r2SCAN meta-GGA predicts that rocksalt BaS (+0.5% (001) biaxial strain) has a density of 4.213 g/cm³, a mean distance to the nearest neighbour of 3.205 Å, a shortest distance from Ba to its first shell of neighbours of 3.205 Å, a longest distance from Ba to its first shell of neighbours of 3.227 Å and a strain normal to the (001) plane of -0.178 %. In the lab, unstrained BaS (Fm-3m) shows a density of 4.25 g/cm³.